Computed values

DFT-PBEsol predicts that the band of the antisymmetric Ru-C stretch of C bonded to O and Ru (one mode per cell) at the reacting site before the step O-Ru(C5H5)(CO)2* + H2O → O-Ru(OH)(CO)2* + CpH (earlier: RuCpEt(CO)2 binds at O-H and loses Et as C2H6) on α-cristobalite SiO2(101) surface with 4.9 single silanol groups per nm² (1.6 nm² cell) (remark: not checked against measurements) has an infrared band strength per cell for out-of-plane polarisation of 0.9 km/mol.
rev-vdW-DF2 gives the band of the C-H stretch of CH2 bonded to C and N (mixed with the symmetric C-H stretch of CH3 bonded to N; the lower in wavenumber of 2 such; 2 modes per cell) at the reacting site before the step N-Hf(NH2)(NEtMe)2* + NH3 → N-Hf(NH2)2(NEtMe)* + HNEtMe (earlier: Hf(NEtMe)4 binds at N-H and loses NEtMe as HNEtMe, then NH3 replaces the grafted group's NEtMe with NH2, releasing HNEtMe) on β-Si3N4(0001) with 6.0 NH2 and 6.0 NH per nm² (1.5 nm² cell) (remark: not checked against measurements) an infrared band strength per cell for out-of-plane polarisation of 21 km/mol.
DFT-PBEsol gives the band of the antisymmetric C-H stretch of CH3 bonded to Si (2 modes per cell) at the reacting site after the step Ga(CH3)3(g) → Ga(CH3)2* + CH3* (at two bonded surface atoms (bare Si and bare Si)) on otherwise H-terminated Si(110) (1.3 nm² cell) (remark: not checked against measurements; the product may have lower forms) an infrared band strength per cell for out-of-plane polarisation of 0.0 km/mol.